polar orthorhombic (Pca21) HfO2 with Ca on 6.25% of the cation sites and compensating vacancies on 3.12% of the O sites, biaxially strained (-2%) (111) film, one Hf30Ca2O62 special quasi-random supercell, monodomain state, direction 1 the long axis and direction 3 the polar axis, with P measured from fluorite by r²SCAN+rVV10 (remark: not checked against measurements) => piezoelectric coefficient e33 -1.61 C/m², piezoelectric coefficient e31 -0.86 C/m², piezoelectric coefficient e32 -1.59 C/m², piezoelectric coefficient e15 -0.15 C/m², piezoelectric coefficient e24 0.55 C/m²
gaseous Ru(NH2), name: amidoruthenium by binary-encounter-Bethe (BEB) theory on Hartree-Fock orbitals with an ωB97M-V threshold (remark: not checked against measurements; Hartree-Fock's electronic state may differ from DFT's) => total EI cross section (8 eV) 0.151 Å², total EI cross section (10 eV) 0.816 Å², total EI cross section (12 eV) 1.71 Å², total EI cross section (15 eV) 3.12 Å², total EI cross section (20 eV) 5.18 Å², total EI cross section (30 eV) 7.65 Å²
zincite (zinc oxide), Y_Zn defect, net charge +1 per defect, number density 1 x 10^20/cm^3, scattering by free charge carriers excluded by PBEsol (partly with r²SCAN force constants) + T-matrix and Boltzmann transport (remark: the same calculation in r2SCAN missed its lab check on dopants that give free carriers; the defect's scattering is probably a little low; the longest shear waves are probably too slow) => mode-averaged phonon-defect scattering rate at 0.5 THz with only the interatomic force constants (IFCs) perturbed 0.32 ns⁻¹, mode-averaged phonon-defect scattering rate at 1 THz with only the interatomic force constants (IFCs) perturbed 4.6 ns⁻¹
surface reaction SiCl2N(CH3)2_ads → N(CH3)2_ads + SiCl2_ads on tetragonal MoSi2(112), Si termination by harmonic transition-state theory on rev-vdW-DF2 (remark: this method missed its lab check on barriers) => log10 of the forward rate constant in s⁻¹ at 200 °C 9.2, log10 of the forward rate constant in s⁻¹ at 300 °C 9.9, log10 of the forward rate constant in s⁻¹ at 400 °C 10.4, log10(k_rev/s⁻¹) at 300 °C, per site at unit coverages 9.9
the aqueous oxidation of the Si-H bond of Si(SiH3)3-H (a cluster model of silicon) by peracetic acid with HF, 3 further explicit waters, etchant at 1 mol/L, its parts already together, one-step oxidation by ωB97M-V/SMD//B3LYP-D4 (remark: this method missed its lab check; B3LYP-D4 and ωB97M-V disagree, so the saddle may be misplaced; probably too high, as this functional overestimates saddles with a long O-O bond) => gas-phase electronic component of the free-energy barrier at 25 °C 114.4 kJ/mol, implicit solvation contribution to the free energy barrier at 25 °C -16.1 kJ/mol, zero-point energy contribution to the Gibbs free energy of activation at 25 °C -7.5 kJ/mol, thermal enthalpy contribution to ΔG‡ at 25 °C 3.9 kJ/mol, entropic contribution (−TΔS‡) to the Gibbs free energy of activation at 25 °C 45.8 kJ/mol
dissociation of gaseous Ru(C4H6)(CO)3 into Ru(C4H6)(CO)2 and CO, ligand: butadiene by PBE0-D3(BJ)//ωB97X-D3(BJ) (remark: not checked against measurements) => bond dissociation energy D_0 1.82 eV
a regular As-As bond near the interface of Al2O3 on As-terminated In0.5Ga0.5As(001), 1.2 Å into the In0.5Ga0.5As from interface 1, the upper As-terminated (001) face of In0.5Ga0.5As against Al2O3, total charge 0, reaction: among the atoms of As-As + H2O, a step that breaks As-Al and O-H and forms As-H by HSE06 (remark: one path at one site in one model; not checked against measurements) => EIS relative to neutral site + H2O(g) -0.05 eV, relative energy of the final state (zero: separated neutral site and H2O gas molecule) -0.50 eV
gaseous IrCp(CO)2 by PBE0-D3(BJ) => minimum Ir–C distance between the central atom and the ligands 1.841 Å, length of the longest bond between the Ir center and a ligand C atom 2.287 Å, IAO charge on the central Ir 0.62 e, Bader partial charge on the central iridium atom 0.54 e
clean (001)-oriented C54 TiSi2 surface, surface Ti atom (bonded to 4 Si, and to O of the adsorbate; 0.2 Å above the adsorbate-free surface's top heavy atom) beside reacted O3 (split into 3 × O (on Si and Ti)), adsorbed at an areal density of 0.64/nm² by RPBE ΔSCF on r²SCAN+rVV10 geometries (remark: its lab check passed, but had no case like this; the thin slab distorts; the surface is metastable, as it has a lower form; other products may be lower) => Ti 2p3/2 BE shift from the substrate signal 1.06 eV
bare Ir(111), surface Ir atom (bonded to 9 Ir, and to As of the adsorbate; 0.1 Å above the adsorbate-free surface's top heavy atom) beside intact adsorbed AsH3, coverage 0.98 per nm² by RPBE ΔSCF on r²SCAN+rVV10 geometries (remark: its lab check passed, but had no case like this; at best metastable, as a reacted form is lower) => binding energy of the Ir 4f7/2 photoemission line (zero at the Fermi level, calibrated using one measured line) 60.67 eV, Ir 4f7/2 BE shift from the substrate signal -0.13 eV
FeSi-type ruthenium monosilicide, H_i defect, under the most favourable growth conditions for the dopant, Δμ_H = -0.71 eV relative to the elemental phase by r²SCAN with HSE06 band edges (remark: an unsure finite-size correction; not checked against measurements) => defect formation energy of the +1 charge state for EF at the valence band edge 1.08 eV, E_form (EF at midgap) 1.45 eV
dissociation of adsorbed Al(N(CH3)2)2Cl into adsorbed Al(N(CH3)2)2 and Cl on Al-terminated RuAl(100) by harmonic transition-state theory on optB88-vdW//rev-vdW-DF2 (remark: the same calculation in rev-vdW-DF2 missed its lab check on barriers) => log10 of the forward rate constant in s⁻¹ at 200 °C 5.9, log10 of the forward rate constant in s⁻¹ at 300 °C 7.2, log10 of the forward rate constant in s⁻¹ at 400 °C 8.1, log10(k_rev/s⁻¹) at 300 °C, per site at unit coverages 10.9, log10 of the reaction probability per incident gas molecule at 300 °C 0.0
rock salt magnesium oxide, V_O-C_O, at the global minimum of its migration energy profile by PBEsol (remark: the supercell may bias an open shell's anisotropy; not checked against measurements) => lowest principal value of the force dipole tensor at defect charge q = 0 (positive when it dilates the crystal) 7.4 eV, intermediate principal elastic dipole component, charge 0 (sign convention: positive = expansive) 7.6 eV, largest principal value of the elastic dipole tensor in charge state 0 (positive for lattice expansion) 13.6 eV
hydrogen-passivated silicon (001) 2×1 surface at +1.5% strain parallel to the surface, reaction BH3(g) + H* → BH2* + H2(g) (exchange with a surface group; the two bonds swap partners) at a surface Si atom, 2.44 nm² surface cell by r²SCAN+rVV10 (remark: not checked against measurements; a higher saddle may lie on the way; no saddle was found) => forward reaction barrier from the adsorbed state 0.77 eV, overall barrier height, largest energy difference between any state and a later, higher one, counting desorption 0.77 eV
the gas-phase dissociative electron attachment e⁻ + BH3(NH3) → BH2(NH3)⁻ (as loosely held pieces) + H by CCSD(T)//ωB97X-D3(BJ) (remark: not checked against measurements) => thermochemical threshold Eth(0 K) 2.78 eV
F⁻ attack on a Si(SiH3)2(OH)-GeH3 cluster representing SiGe with Si–Ge bond rupture in aqueous medium, plus 3 explicit H2O, etchant conc. 1 M, proceeding associatively by ωB97M-V/SMD//B3LYP-D4 (remark: this method missed its lab check; no saddle was found, so a constrained structure stands in for it) => electronic energy of TS2 (Si-Ge bond cleavage) relative to the separated reactants -6.3 kJ/mol